At the GW (G0W0@PBEsol) level, BaCd2C3N6 [C2/m] shows a calculated VBM–CBM gap of 3.76 eV.
According to HSE06, BaCl4 [P-1] has a calculated VBM–CBM gap of 4.10 eV.
At the HSEsol level, rhombohedral Ni3C (under uniaxial strain of +2% in the [11-20] direction) shows a calculated VBM–CBM gap of 0.00 eV.
According to rVV10, MoV2S6 [R-3] (at the lattice parameters of MoSn2S6) has a calculated VBM–CBM gap of 0.00 eV.
At the LDA level, Li2PdAl [F-43m] (at the lattice parameters of Li2PdIn) shows a calculated VBM–CBM gap of 0.00 eV.
At the WC level, SrAuIn2Ge [I4mm] shows a calculated VBM–CBM gap of 0.00 eV.
According to HSE06, Ta4N3 [I4/mmm] (under uniaxial strain of +1.6% in the [001] direction) has a calculated VBM–CBM gap of 0.00 eV.
According to DD-RSH-CAM, SrCoO6I [P312] (on the lattice of SrRhO6I) has a calculated VBM–CBM gap of 6.21 eV.